| Formula | Symmetry | System | Method | ⁶⁹Ga quadrupole coupling constant [MHz] | Voronoi spin population of the atom [electrons] |
|---|---|---|---|---|---|
| wurtzite GaN | P63mc | Au on Ga's site, charge +1, spin 3/2, about C3v symmetry, nucleus: Ga with 4 N at 1.93 to 1.96 Å, 3.25 Å from the atom with the most spin, mean of 3 alike | PBEsol on HSE06 geometries | 11.4 | 0.006 |